otherwise Cl-covered Si(001)-2×1, reaction GaCl3(g) → GaCl2* + Cl* (dissociative adsorption) at the two atoms of one dimer (bare Si and bare Si), 2.36 nm² cell
functional: r2SCAN+rVV10
Ga-Si bond length of the newly formed bond in the product: 2.42 Å
Cl-Si bond length of the newly formed bond in the product: 2.10 Å